Computed values

## wz-AlN with a cation-site B concentration of 8.33%, stress-free, one quasi-random Al44B4N48 cell
r²SCAN+rVV10 results
remark: this method missed its lab check
electromechanical coupling factor kt²: 5.4 %

## an isolated pair of neutral Cd and Sb atoms, lowest electronic state found, relative to the separate atoms
scalar-relativistic r²SCAN results
remark: not checked against measurements
interaction energy at a separation of 0.8 Å: 689.2 eV
interaction energy at a separation of 0.9 Å: 438.9 eV
interaction energy at a separation of 1 Å: 283.1 eV
interaction energy at a separation of 1.1 Å: 182.0 eV
interaction energy at a separation of 1.2 Å: 117.1 eV
interaction energy at a separation of 1.3 Å: 75.73 eV

## amorphous In-Zn oxide (In:Zn = 1:1), O atom (neighbours Zn at 1.98 Å (which has 4 O), In at 2.10 Å (6 O), In at 2.13 Å (6 O), In at 2.51 Å (6 O); H at 2.16 Å; 2.16 Å from the defect) at interstitial H (charge 0; as H on metal; nearest metals Zn at 1.7 Å, In at 2.2 Å, Zn at 2.3 Å, In at 2.6 Å and Zn at 2.9 Å)
LAK on r²SCAN geometries results
remark: a learned potential made the glass; the structure isn't a minimum in HSE06; this form is never the stable one in HSE06
isotropic hyperfine interaction constant of the ¹⁷O nucleus: -35.3 MHz
¹⁷O hyperfine coupling Axx (smallest-magnitude principal value): -10.8 MHz
intermediate-magnitude ¹⁷O A-tensor principal component: -11.1 MHz
¹⁷O hyperfine tensor eigenvalue of greatest magnitude: -84.1 MHz

## solid HfCl4, chain structure, space group P2/c, 2 formula units per primitive cell
PBE0-D4//rev-vdW-DF2 results
remark: the same calculation in rev-vdW-DF2 missed its lab check on differences between like compounds; melting and decomposition are ignored
decimal logarithm of the saturated vapour pressure in Pa at 25 °C: -0.3
decimal logarithm of the saturated vapour pressure in Pa at 75 °C: 1.9
decimal logarithm of the saturated vapour pressure in Pa at 125 °C: 3.5
decimal logarithm of the saturated vapour pressure in Pa at 175 °C: 4.7
temperature giving 1 Torr saturation vapor pressure over the solid: 356 K